Simulation summary

rutile stannic oxide, gold dopant on a tin site (Au_Sn), charge state +1 by HSE06 -> distance from Au to O (the 6 nearest O) 2.00 Å, stretching force constant between Au and O (the 6 nearest O) 13.2 eV/Å²